Simulation summary

Crystal & Symmetry & System & Functional & Remark & Mean outward displacement of first-shell atoms from the defect site [Å] \\
\hline
Nb3Mo2 & I4/mmm & neutral V_Nb (14-fold site), 25-atom simulation cell & r²SCAN & doubtful: the result may have an error that comes from the set-up or the analysis & -0.022 \\